Simulation summary

Task: estimate the r2SCAN molecular dynamics result for the recoil ejection of W from the surface of initially bare W(110), then modified (added Cl: 4.7 per nm²) (kick along the outward normal to the W atom, which has 10 W-W and 2 W-Cl bonds to the surface and lies 1.83 Å below the highest atom, 0.85 nm² cell at 0 K, one trajectory after a recoil of 13.31 eV).
Answer: instantaneous Ek of W in the surface-normal direction at 158.46 fs 1.52 eV, instantaneous Ek of W in the surface-normal direction at 203.11 fs 1.03 eV, instantaneous Ek of W in the surface-normal direction at 252.23 fs 0.74 eV, instantaneous Ek of W in the surface-normal direction at 314.75 fs 0.61 eV and instantaneous Ek of W in the surface-normal direction at 377.26 fs 0.56 eV